Calculated properties

| Formula | Case | Theory | Remark | E_TS − E(neutral site) − E(free H atom) [eV] | Product-state energy relative to the neutral site and a H atom in vacuum [eV] |
|---|---|---|---|---|---|
| V_O defect in the interface region of a-Al2O3 on a-SiO2 | 0.9 Å into the amorphous SiO2 from interface 1, total charge 0, reaction: Si-Si + a free H atom → Si• + H-Si, or a bridge of H | RPBE | one path at one site in one model; not checked against measurements | 0.20 | -0.22 |